Simulation summary

We ran EAM (force field) on CuAgCo<sub>2</sub> (R3m) (-1% biaxial strain in the (0001) plane) and found that its volume is 13 Å³/atom.

When SnGeSi10 (Cm) is calculated with GGA-PBEsol (remark: doubtful: it includes the strain energy of another functional's geometry), the formation energy is 0.1 eV/atom.

We ran GGA-PBE on Ni2InSb (Immm) (at 8 GPa) and found that its density of states within about 0.2 eV of the Fermi level is 0.509 states/eV per atom and its mean Fermi velocity is 4.718 10⁵ m/s.

We ran GGA-PBEsol on a two-dimensional structure of In<sub>8</sub>Te<sub>2</sub>Se<sub>5</sub>S (+3% uniaxial strain in its plane, at right angles to a shortest lattice vector, other dimensions held) and found that its ionization energy is 5.8 eV.

When Ag<sub>5</sub>In<sub>3</sub>O<sub>4</sub> (C2/m) (at 5 GPa) is calculated with r²SCAN, the density of states within about 0.4 eV of the Fermi level is 0.236 states/eV per atom.

When CrZnAg<sub>2</sub>F<sub>7</sub> (Imma) is calculated with r²SCAN, the computed gap between filled and empty bands at the mesh's k-points, which can be wider than the band gap (0 if under 0.1 eV) is 1.99 eV.

When AlGa<sub>3</sub>P<sub>4</sub> (R3m) (+1.2% biaxial strain in the (0001) plane) is calculated with GGA-PBE, the computed smallest direct gap is 1.426 eV.

When BN (P6<sub>3</sub>/mmc) is calculated with rVV10, the density is 2.248 g/cm³, the mean distance to the nearest neighbour is 1.452 Å, the lattice constant a is 2.516 Å and the shortest distance from B to another atom is 1.452 Å. In experiments on it, the density is 2.27 g/cm³ (hexagonal, ceramic, sintered) and a = 2.504, c = 6.666 Å (hexagonal (h-BN)).

We ran DFT-LDA on a two-dimensional structure of PtHfSe<sub>2</sub>Te<sub>2</sub> (+1.5% biaxial strain in its plane) (remark: doubtful) and found that its electron affinity is 4.9 eV.

When In2AsSb (P3m1) (+3% biaxial strain in the (0001) plane, other dimensions held) is calculated with SevenNet-l3i5 (machine-learned potential), the lowest optical phonon at the zone centre (negative if imaginary) is 41.45 cm⁻¹.

When TiHfN<sub>2</sub> (P-6m2) is calculated with PET-OMat-S (machine-learned potential), the volume is 11 Å³/atom.

When Pb<sub>3</sub>BeS<sub>3</sub>Se (R3m) is calculated with GGA-PBEsol, the volume is 27 Å³/atom.